## Ti₆N₂O (10-10) (P-31m, trigonal), 17.8 Å film
SevenNet-l3i5 (machine-learned potential) results
surface formation energy: 1.66 J m⁻²

## yttrium nickelate (100) (Pnma, orthorhombic), 11.0 Å film
r²SCAN+rVV10 results
surface formation energy: 1.77 J m⁻²

## YFeRuAsP (C2)
mBEEF results
remark: doubtful: it includes the strain energy of another functional's geometry
E_mix (ref. YRu₂AsP and YFe₂AsP, both I4mm): 30.42 meV per atom

## Zr₂CoNi (010) (P2₁/m, monoclinic), 4.0 Å film
HSE06 results
theoretical E_gap: 0.00 eV

## A15 V₃Co, tungsten atom occupying a vanadium lattice site, 1 in 24
r²SCAN results
lattice constant a: 4.628 Å
average bond length at the dopant site (14 nearest neighbors): 2.709 Å
volumetric strain based on volume per atom: 0.828 %

## YSc₄In₃N₈ (Cm, monoclinic), carbon atom occupying a nitrogen lattice site (site 7 of 8), 1 in 16
PBEsol results
remark: doubtful
total magnetic moment per cell: 0.298 μ_B
maximum atom-resolved spin moment: 0.097 μ_B

## MgAg₂Cu, (100)-oriented film, about 10 Å thick ({110} on the underlying tetragonal axes), with Pd for the outermost Ag
HSE06 results
theoretical E_gap: 0.00 eV

## MgZnSi₂P₄ (I-4, tetragonal), beryllium atom occupying a magnesium lattice site, 1 in 5
PET-OMat-S+D3(BJ) (machine-learned potential) results
substitutional energy: 0.28 eV

## copper indium disulfide (100) (Pnma, orthorhombic), 6.4 Å film
PET-OMAD-S (machine-learned potential) results
surface formation energy: 0.37 J m⁻²

## La₅Ru₃Al₂ (I2₁3, cubic), neutral aluminum vacancy, 40-atom cell, from the pure elements
r²SCAN results
defect formation enthalpy ΔHf: 1.77 eV

## Pd₄CuSn (010) (C2/m, monoclinic), 8.6 Å film
AM05 results
remark: doubtful: it includes the strain energy of another functional's geometry
surface formation energy: 1.71 J m⁻²

## URuSi (Pnma, orthorhombic), lutetium atom occupying a uranium lattice site, 1 in 8
N12 results
remark: doubtful: it includes the strain energy of another functional's geometry
substitutional energy: -0.79 eV